{"formula": "gas-phase dissociation GaMe2Ph → GaMePh + CH3", "xc": "ωB97M-V//ωB97X-D3(BJ)", "remark": "not checked against measurements", "BDE(0 K) [eV]": 3.30}
{"formula": "gas-phase BClI2 fragmenting into BI2 and atomic chlorine", "xc": "ωB97M-V//ωB97X-D3(BJ)", "remark": "not checked against measurements", "BDE(0 K) [eV]": 5.05}
{"formula": "gas-phase dissociation WF5(NEt2) → WF4(NEt2) + F", "xc": "ωB97M-V//ωB97X-D3(BJ)", "remark": "not checked against measurements", "BDE(0 K) [eV]": 4.35}
{"formula": "gas-phase CFBr3 fragmenting into CBr3 and atomic fluorine", "xc": "CCSD(T)//ωB97X-D3(BJ)", "remark": "not checked against measurements", "BDE(0 K) [eV]": 4.40}
{"formula": "the gas-phase dissociation Ti(OEt)4 → Ti(OEt)3 + OEt", "xc": "r²SCAN-D4//ωB97X-D3(BJ)", "remark": "not checked against measurements; a structure keeps a stray imaginary mode", "BDE(0 K) [eV]": 4.06}
{"formula": "gas-phase dissociation GaCl2(OMe) → GaCl(OMe) + Cl", "xc": "CCSD(T)//ωB97X-D3(BJ)", "remark": "not checked against measurements", "BDE(0 K) [eV]": 4.26}
{"formula": "gas-phase dissociation YH(vinyl)2 → Y(vinyl)2 + H", "xc": "PBE0-D3(BJ)//ωB97X-D3(BJ)", "remark": "not checked against measurements", "BDE(0 K) [eV]": 2.96}
{"formula": "the gas-phase dissociation ZrCl2(OtBu) → ZrCl2 + OtBu", "xc": "B2GP-PLYP-D3(BJ)//ωB97X-D3(BJ)", "remark": "not checked against measurements", "BDE(0 K) [eV]": 5.56}
{"formula": "gas-phase ClO3F fragmenting into ClO3 and atomic fluorine", "xc": "r²SCAN-D4//ωB97X-D3(BJ)", "remark": "not checked against measurements", "BDE(0 K) [eV]": 2.70}
{"formula": "the gas-phase dissociation SeH(CF3) → SeH + CF3", "xc": "CCSD(T)//ωB97X-D3(BJ)", "remark": "not checked against measurements", "BDE(0 K) [eV]": 2.71}
{"formula": "gas-phase SbO(OH) fragmenting into Sb(OH) and atomic oxygen", "xc": "ωB97M-V//ωB97X-D3(BJ)", "remark": "not checked against measurements", "BDE(0 K) [eV]": 4.70}
{"formula": "the gas-phase dissociation SiCl3(NEt2) → SiCl2(NEt2) + Cl", "xc": "B2GP-PLYP-D3(BJ)//ωB97X-D3(BJ)", "remark": "not checked against measurements", "BDE(0 K) [eV]": 4.68}
{"formula": "Ni(C2H4)(CO)3(g) dissociating to Ni(CO)3(g) and C2H4(g)", "xc": "PBE0-D3(BJ)//ωB97X-D3(BJ)", "remark": "not checked against measurements", "BDE(0 K) [eV]": 0.70}
{"formula": "gas-phase dissociation Ag(Me-amd) → Ag + Me-amd", "case": "Me-amd: N,N'-dimethylacetamidinato", "xc": "PBE0-D3(BJ)//ωB97X-D3(BJ)", "remark": "not checked against measurements", "BDE(0 K) [eV]": 1.74}
{"formula": "gas-phase dissociation Ru(CO)(PMe3) → Ru(PMe3) + CO", "xc": "ωB97M-V//ωB97X-D3(BJ)", "remark": "not checked against measurements; far from the other functionals; a ground state's spin is unsure", "BDE(0 K) [eV]": 1.86}
{"formula": "gas-phase dissociation SnMe2(tBu) → SnMe2 + tBu", "xc": "B2GP-PLYP-D3(BJ)//ωB97X-D3(BJ)", "remark": "not checked against measurements", "BDE(0 K) [eV]": 1.28}